Crystal; Space group; Method; Result
Ga2SbTe4Cl7; P21/c; r2SCAN; r2SCAN band gap before spin-orbit correction 1.50 eV
Sn6NiMgSr2; P-3m1; r2SCAN; "modulus of the magnesium nuclear quadrupole coupling e²Qq/h 0.252 MHz; highest NQR transition frequency for Mg 0.075 MHz; zz component of the Ni electric-field-gradient tensor in its principal axis system -1.10 ×10²¹ V/m²; quadrupole asymmetry parameter for nickel 0.00; modulus of the nickel nuclear quadrupole coupling e²Qq/h 4.32 MHz; highest NQR transition frequency for Ni 2.16 MHz"